Computed values

| formula | symmetry | theory | volume [A^3/atom] |
|---|---|---|---|
| NaReF$_{6}$ | Fm$\bar{3}$m, #225 | SevenNet-0 (machine-learned potential) | 19.3 |